Computed values

With OFR2, we obtain for the (100) surface of ZnAlNO (space group Pca21) (8.2 Å film) a conduction band minimum below the vacuum level of 3.62 eV.
Calculations on the (10-10) surface of AlTiSiN (space group P63mc) (4.9 Å film) with HSE06 hybrid DFT (remark: doubtful: this k-mesh is coarse for a metal) yield a conduction band minimum below the vacuum level of 3.67 eV.
With mTASK, we obtain for the (11-20) face of MgPbSnSe<sub>3</sub> (space group P3m1) (6.2 Å slab) a conduction band minimum below the vacuum level of 3.05 eV.
Calculations on the (010) face of Sr<sub>2</sub>CeO<sub>4</sub> (space group Pbam) (5.1 Å slab) with r2SCAN meta-GGA yield a conduction band minimum below the vacuum level of 1.72 eV.
With r2SCAN meta-GGA, we obtain for the (101) face of SnGe<sub>2</sub> (space group I4<sub>1</sub>/amd) (H-capped slab of thickness 8.2 Å) a conduction band minimum below the vacuum level of 4.03 eV.
Calculations on a two-dimensional crystal of Na<sub>2</sub>PdCl<sub>6</sub> (space group R-3) (4-layer) with HSE06+D3 yield a conduction band minimum below the vacuum level of 5.78 eV.
Calculations on the (111) face of K<sub>2</sub>VBr<sub>6</sub> (space group Fm-3m) (11.7 Å slab) with HSE06 hybrid DFT (remark: doubtful) yield a conduction band minimum below the vacuum level of 5.19 eV.
Calculations on the (110) face of YTaN<sub>2</sub>O (space group Pmc2<sub>1</sub>) (9.0 Å slab) with r2SCAN meta-GGA yield a conduction band minimum below the vacuum level of 2.50 eV.
Calculations on the (11-20) face of In<sub>2</sub>Ga<sub>2</sub>N<sub>3</sub>As (space group P3m1) (3.5 Å slab) with DFT (PBEsol) yield a conduction band minimum below the vacuum level of 3.77 eV.
With r2SCAN meta-GGA, we obtain for the (001) face of LiCdBO<sub>3</sub> (space group P-1) (16.5 Å slab) a conduction band minimum below the vacuum level of 3.02 eV.
Calculations on the (100) face of CsTlCu<sub>2</sub>Cl<sub>4</sub> (space group I222) (7.4 Å slab) with DFT (PBEsol) yield a conduction band minimum below the vacuum level of 2.58 eV.
With DFT (PBEsol), we obtain for the (110) face of LaCoC<sub>2</sub> (space group Amm2) (11.8 Å slab) a conduction band minimum below the vacuum level of 3.04 eV.
With rVV10, we obtain for a two-dimensional crystal of WMoSeTe<sub>3</sub> (space group Pmn2<sub>1</sub>) (2-layer) (remark: doubtful) a conduction band minimum below the vacuum level of 4.33 eV.
With DFT-LDA, we obtain for a (110)-oriented film of Cs<sub>2</sub>LiFeCl<sub>6</sub> (t ≈ 14 Å, outermost Cl atoms replaced with F) a conduction band minimum below the vacuum level of 5.56 eV.
Calculations on the (11-20) face of AcCuTeO<sub>6</sub> (space group P312) (5.2 Å slab) with r2SCAN meta-GGA yield a conduction band minimum below the vacuum level of 5.50 eV.
Calculations on the (110) surface of Pd3Zn2O8 (space group C2/m) (10.0 Å film) with DFT (PBEsol) yield a conduction band minimum below the vacuum level of 6.32 eV.
Calculations on Cd substituting for In (site 3 of 6) in a sheet of In6Ga2TeSe7 (1 in 12) with r2SCAN meta-GGA yield a conduction band minimum below the vacuum level of 5.58 eV.
Calculations on the (11-20) face of CuPbF<sub>6</sub> (space group R-3) (10.8 Å slab) with r2SCAN meta-GGA yield a conduction band minimum below the vacuum level of 7.61 eV.
Calculations on a two-dimensional crystal of PbBi<sub>2</sub>Po<sub>4</sub> (space group R-3m) (1L nanosheet) with HSE06 hybrid DFT yield a conduction band minimum below the vacuum level of 4.31 eV.
With HSEsol, we obtain for the (11-20) face of In<sub>3</sub>Al<sub>2</sub>N<sub>4</sub>As (space group R3m) (3.5 Å slab) a conduction band minimum below the vacuum level of 3.67 eV.
Calculations on the (110) face of Rb<sub>2</sub>SiF<sub>6</sub> (space group Fm-3m) (8.9 Å slab) with r2SCAN meta-GGA yield a conduction band minimum below the vacuum level of 0.89 eV.
With r2SCAN+D3(BJ)-ATM, we obtain for the (010) face of Mg<sub>2</sub>ZnO<sub>3</sub> (space group Ama2) (4.0 Å slab) a conduction band minimum below the vacuum level of 3.10 eV.
Calculations on a two-dimensional crystal of Mn<sub>2</sub>CoO<sub>6</sub> (space group P-31m) (2-layer) with HSE06+D3(BJ) yield a conduction band minimum below the vacuum level of 6.64 eV.
With HLE17, we obtain for a (100)-oriented film of Rb<sub>2</sub>PBr<sub>5</sub> (roughly 12 angstroms thick, using the ordered phase's crystallographic axes) a conduction band minimum below the vacuum level of 4.70 eV.